monoclinic In2Cu2TeS3 [#5] was studied in r2SCAN, where its high-frequency dielectric constant equals 10.1, its ionic dielectric constant equals 3.06, its index of refraction (n) equals 3.18, its birefringence equals 0.040, its electronic zero-frequency reflectivity R(0) equals 0.272 and its high-frequency polarizability α_∞ equals 33.4 Å³ per formula unit.

orthorhombic CuGdO3 [#62] was studied in r2SCAN and HSE06, where its high-frequency dielectric constant equals 6.33, its ionic dielectric constant equals 7.98, its index of refraction (n) equals 2.52, its birefringence equals 0.431, its electronic zero-frequency reflectivity R(0) equals 0.186 and its high-frequency polarizability α_∞ equals 8.87 Å³ per formula unit.